We ran r2SCAN on KLaZr2S6 [C2/m] and found that its net moment is 0.00 μB/atom.
When InScO₃ [#161] is calculated with r2SCAN, the net moment is 0.00 μB/atom.
We ran r2SCAN on VZnTlO₄ [#173] and found that its net moment is 0.00 μB/atom.
We ran r2SCAN+rVV10 on LiCuTa2S4 [Pnnm] and found that its net moment is 0.00 μB/atom.
When PaTh₂O₆ [#164] is calculated with HSE06, the net moment is 0.11 μB/atom.
When MgMn2H4 [Fd-3m] is calculated with r2SCAN, the net moment is 0.78 μB/atom.
We ran r2SCAN on V₂AgO₅ [#12] and found that its net moment is 0.12 μB/atom.
When NiZr₂C₂ [#139] is calculated with r2SCAN, the net moment is 0.00 μB/atom.
We ran r2SCAN on BeLiBN₂ [#119] and found that its net moment is 0.00 μB/atom.
When TaCr₂O₆ [#136] is calculated with r2SCAN, the net moment is 0.56 μB/atom.
We ran r2SCAN+U on barium monoferrite [#36] and found that its net moment is 0.00 μB/atom.
When Na₂Mg(SeO₄)₂·2H₂O [#2] is calculated with r2SCAN+rVV10, the net moment is 0.00 μB/atom.
When CuPtRhFe [#99] is calculated with r2SCAN, the net moment is 1.15 μB/atom.
We ran r2SCAN on NiNb₂B₂H [#127] and found that its net moment is 0.00 μB/atom.
When Cu₂SiO₄ [#141] is calculated with r2SCAN, the net moment is 0.00 μB/atom.
When Ir₂EuGeAs [#129] is calculated with r2SCAN, the net moment is 0.00 μB/atom.